First-principles data

compound; space group; system; functional; work function [eV]
La2Fe3; P-3m1; (10-10) surface, 10.5 Å film; DFT (PBEsol); 3.13
Mg3RhCu2; P4/mmm; (110) surface, 8.9 Å film; r²SCAN+SOC; 4.05
AuTa8; I4/mmm, no. 139; (001)-oriented surface, 5.1 Å thin film; HISS; 3.73
AuTiHfN; Cmcm, no. 63; (001)-oriented surface, 6.4 Å thin film; DFT (r2SCAN); 3.89
SnRu2U2; P4/mbm, no. 127; (100)-oriented surface, 11.2 Å thin film; DFT (PBEsol); 3.37
InZn2Y8; C2/m, no. 12; (110)-oriented surface, 14.4 Å thin film; DFT (r2SCAN); 2.83
Al3CrLa3Ge2; P-62m, no. 189; (10-10)-oriented surface, 18.6 Å thin film; r²SCAN+rVV10; 2.68
La2O; P4/mmm; (110) surface, 10.2 Å film; r²SCAN+SOC; 2.48